DFT results

Crystal & Space group & Functional & Remark & Maximum zone-center phonon frequency (no LO-TO splitting) [cm^-1] \\
\hline
AlY$_{3}$O$_{6}$ & R3 & DFT (PBEsol) & without LO-TO splitting & 642 \\
Pd4NiCuGa2 & P4/mmm & PET-OMat-S (machine-learned potential) & without LO-TO splitting & 223 \\
Ca2Cu2ZnO2S2 & I4/mmm & DFT (PBEsol) & without LO-TO splitting & 633 \\
Hf$_{5}$Ta$_{4}$ & P$\bar{3}$m1 & DFT (PBEsol) & without LO-TO splitting & 159 \\
Pd$_{12}$Mo & Im$\bar{3}$ & DFT (PBEsol) & without LO-TO splitting & 231 \\
CrHf$_{8}$ & I4/mmm & DFT (PBEsol) & without LO-TO splitting & 188 \\
ordered Cd$_{0.25}$Hg$_{0.75}$Se$_{0.75}$Te$_{0.25}$ & Amm2 & DFT (PBEsol) & without LO-TO splitting & 171 \\
Ru$_{4}$ReV$_{5}$ & P4/mmm & DFT (PBEsol) & without LO-TO splitting & 288 \\